{"formula": "an extra Al atom in amorphous Ta75Si25", "case": "relaxed from the largest voids, mean over sites", "xc": "RPBE on r2SCAN geometries", "remark": "not checked against measurements; a learned potential made the glass", "solution energy relative to bulk Al [eV]": 0.95}